Calculated properties

## Bi2AuZr6 in P-62m
r2SCAN meta-GGA results
shear elastic modulus: 56 GPa
Young modulus: 144 GPa

## HfSr2O4 in Pbam
r2SCAN meta-GGA results
shear elastic modulus: 63 GPa
Young modulus: 161 GPa

## Nb6Mg3O11 in P-3m1
r²SCAN+rVV10 results
shear elastic modulus: 95 GPa
Young modulus: 246 GPa

## RhMnSb6 in C2/m
r2SCAN meta-GGA results
shear elastic modulus: 43 GPa
Young modulus: 105 GPa

## HfCuAu in I4mm
r2SCAN meta-GGA results
shear elastic modulus: 43 GPa
Young modulus: 117 GPa

## NiCoS4 in P21/c
r2SCAN meta-GGA results
shear elastic modulus: 70 GPa
Young modulus: 171 GPa

## HgMg3O4 in Pmn21
r2SCAN meta-GGA results
shear elastic modulus: 38 GPa
Young modulus: 103 GPa

## Sn2Ga2Ca3 in Immm
r2SCAN meta-GGA results
shear elastic modulus: 30 GPa
Young modulus: 74 GPa

## AlCoFe2 in Pmmm
r2SCAN meta-GGA results
shear elastic modulus: 73 GPa
Young modulus: 189 GPa

## MgCrV(PO4)2(OH)2 in P-1
r²SCAN+U results
shear elastic modulus: 71 GPa
Young modulus: 175 GPa

## zincite (ZnO)
DFT (PBEsol) results
shear elastic modulus: 40 GPa
Young modulus: 111 GPa
measured: shear modulus = 45 GPa (hexagonal, polycrystal, 293 K), Young's modulus = 123.5 GPa (polycrystal, 298 K)

## La4Mg3Co2 in P2/m
r2SCAN meta-GGA results
shear elastic modulus: 17 GPa
Young modulus: 43 GPa

## PbBe2GeSb4 in I-4
r2SCAN meta-GGA results
shear elastic modulus: 33 GPa
Young modulus: 81 GPa

## CaIrSn in P4/nmm
r²SCAN+rVV10 results
shear elastic modulus: 40 GPa
Young modulus: 102 GPa

## MnCa3O4 in C2/m
r2SCAN meta-GGA results
shear elastic modulus: 72 GPa
Young modulus: 181 GPa

## La3AsS6 in Cmc21
r²SCAN+rVV10 results
shear elastic modulus: 19 GPa
Young modulus: 50 GPa

## CaNb4O6 in P4/mmm
r2SCAN meta-GGA results
shear elastic modulus: 99 GPa
Young modulus: 255 GPa

## In4As3Se in I-42m
r²SCAN+rVV10 results
shear elastic modulus: 12 GPa
Young modulus: 32 GPa

## Be4TeO7 in F-43m
r2SCAN meta-GGA results
shear elastic modulus: 122 GPa
Young modulus: 305 GPa

## ThCu2Si2 in I4/mmm
r2SCAN meta-GGA results
shear elastic modulus: 79 GPa
Young modulus: 199 GPa

## Ta4ScC4 in I4/m
r2SCAN meta-GGA results
shear elastic modulus: 171 GPa
Young modulus: 417 GPa

## NbBi3O7 in P-1
r²SCAN+rVV10 results
shear elastic modulus: 34 GPa
Young modulus: 83 GPa

## Cd2PdCa in Pnma
r2SCAN meta-GGA results
shear elastic modulus: 22 GPa
Young modulus: 60 GPa

## PtTe in R-3m
r²SCAN+D4 results
shear elastic modulus: 28 GPa
Young modulus: 74 GPa